half-Heusler LuPdBi (F-43m)
functional: DFT (r2SCAN)
reaction energy for loss of lutetium as a solid: 2.28 eV/atom